Simulation summary

Al2O3, recoiling Al atom, corundum structure, bonded to 6 O, 190-atom cell at 0 K by r2SCAN molecular dynamics (remark: this method missed its lab check in oxides) => ⟨E_d⟩ for any residual damage over 6 randomly chosen directions 51.2 eV, minimum E_d over 12 tried directions, any surviving damage 15.0 eV, mean threshold displacement energy for a Frenkel pair, not necessarily of the struck atom, over 6 random directions 51.2 eV, lowest displacement threshold energy (Frenkel pair of any atom, not necessarily the PKA) among 12 directions 16.4 eV
aqueous-phase reaction between HOCl and GeH(OH)₂(SiH₃) forming HCl and GeH(OH)₂(OSiH₃), undissociated molecules at 1 mol/L in pure water, no explicit solvent by PBE0-D3(BJ)/SMD//B3LYP-D4 (remark: checked against only a few measurements) => Gibbs free energy change for the reaction at 25 °C -351.1 kJ/mol
the product complex of the gas-phase protolysis Cu(hfac)(cod) + HI → Cu(cod)I + Hhfac, singlet; Hhfac: hexafluoroacetylacetone (enol), cod: 1,5-cyclooctadiene, hfac: hexafluoroacetylacetonate by ωB97X-D3(BJ) => H–O separation for the bond created by the reaction 0.99 Å, Mayer bond index of the H-O bond that the reaction creates 0.84
polar orthorhombic (Pca21) Hf0.5Zr0.5O2 with Sc on 12.5% of the cation sites and compensating vacancies on 3.12% of the O sites, (111) film at 0% biaxial strain, one quasi-random Hf14Zr14Sc4O62 cell, lowest unconstrained path found for polarization reversal in 32 formula units by HSE06 on r2SCAN+rVV10 geometries (remark: not checked against measurements) => energy barrier for polarization reversal 21.8 meV per formula unit
gas-phase protolysis Cu(iPr-amd) + HCl → CuCl + HiPr-amd, HiPr-amd: N,N'-diisopropylacetamidine, iPr-amd: N,N'-diisopropylacetamidinate by ωB97X-D3(BJ) => Δ_rS(298 K, 1 bar) 21.5 J/(mol K)
N₅Ta₄ (space group I4/m), Hᵢ diffusion by PBEsol on rescaled r2SCAN geometries (remark: not checked against measurements) => classical energy barrier to three-dimensional migration (no ZPE) 2.03 eV, energy barrier to diffusion in 3D with zero-point vibrational energy from r2SCAN 1.95 eV
one NO molecule + free-standing holey graphene (six-atom ring vacancy, 6 rim atoms each decorated with a single H) by rev-vdW-DF2 on r2SCAN+rVV10 geometries (remark: r2SCAN+rVV10 missed its lab check on the few such cases measured) => E(physisorbed system) − E(clean surface) − E(free adsorbate) -0.185 eV
the reaction Al(CH3)2Cl* → Al(CH3)Cl* + CH3* on Al-terminated γ-TiAl(110) precovered with 17.5 Al per nm², 1.37 nm² cell by rev-vdW-DF2 (remark: this method missed its lab check on clean surfaces' barriers; the barrier may be too high, as the path starts above the reactants' lowest state) => saddle-point energy with respect to the gaseous reactant -0.60 eV, ΔE_a,app (covered − clean), with gas-phase reference states 0.63 eV
SiO₂ (amorphous, surface OH: 4.1 nm⁻²), band of the rock of CH3 bonded to C (mixed with the rock of CH3 bonded to N; the higher in wavenumber of 2 such; one mode per cell) at the reacting site before the step O-H* + (O)2Hf(NEtMe)2* → (O)3Hf(NEtMe)* + HNEtMe (earlier: Hf(NEtMe)4 binds at O-H and loses NEtMe as HNEtMe, then the grafted group loses NEtMe as HNEtMe to another O-H), 1.5 nm² cell by r2SCAN+rVV10 (remark: one small patch, and a learned potential made the glass) => share of the assigned vibration in the band 38 %
rhombohedral FOY (space group R-3m), point defect K_Y by DD-RSH-CAM => FWHM at 300 K of the luminescence from electron capture by a centre of charge -1 0.77 eV
O-vacancy defect near the interface of an amorphous La₂O₃ film on amorphous HfO₂, 5.2 Å into the amorphous HfO2 from interface 2, at a site bonded to 3 Hf by TASK (remark: one site in one model; shallow levels aren't counted; includes a wider rearrangement of the stack; a lower structure may be missing) => lowest-formation-energy charge state with the Fermi level at the valence band edge of amorphous La₂O₃ 2 e, equilibrium charge state at E_F = E_C in a-La₂O₃ -2 e
amorphous mixed oxide of indium, gallium and zinc in the atomic proportions 2:1:2, O atom (bonded to 2 In and 1 Zn; 3.02 Å from the defect) at two interstitial H from a split H2 (charge 0; as one H on metal and a hydroxyl; the metals nearest to either H are Zn at 1.6 Å, In at 2.7 Å, In at 2.8 Å, Zn at 2.8 Å and In at 3.1 Å) by r2SCAN (remark: not checked against measurements; a learned potential made the glass; with the core hole its sign may differ) => initial-state chemical shift of the O 1s binding energy from its mean in the defect-free film -0.58 eV, initial-state oxygen 1s core-electron binding energy minus that of the same atom without the defect 0.13 eV